TlAgAl2F8 (I4/mmm, tetragonal)
functional: r2SCAN
remark: doubtful: the cell and its end members may not have kept one structure
mixing energy relative to TlAlF4 and AgAlF4 in the P4/mmm structure: 0.197 meV atom⁻¹